Computed values

Compound; Symmetry; System; Theory; Result
Cu3PAs; P-6m2, hexagonal; under an applied pressure of 8 GPa; GGA-PBE; density of states N(E) averaged over approximately EF ± 0.2 eV 0.710 states/eV per atom
ordered AgCd0.5Mg0.5; P4/mmm, tetragonal; -; GGA-PBE; density of states N(E) averaged over approximately EF ± 0.2 eV 0.263 states/eV per atom
GeSi3C3Sn; P3m1, trigonal; -; DFT-LDA; density of states N(E) averaged over approximately EF ± 0.2 eV 0.227 states/eV per atom
rock-salt HfN; Fm-3m; +0.5% biaxial strain in the (001) plane; DFT-LDA; "density of states N(E) averaged over approximately EF ± 0.2 eV 0.296 states/eV per atom; average Fermi velocity 11.10 10⁵ m/s; elastic strain energy 1.250 meV/atom; mean in-plane stress σ∥ (positive = tensile) 3.723 GPa"